First-principles data

Formula; Space group; Case; Theory; Remark; Result
(1 1 0) Ti4CuGa5 surface; P4/m; thickness t = 13.1 Å; DFT (PBEsol); -; surface energy per unit area 2.20 J/m^2
(0 0 1) PaCl4 surface; I41/amd; thickness t = 5.6 Å; PBEsol+SOC; doubtful; magnetic moment per atom 0.10 μB per atom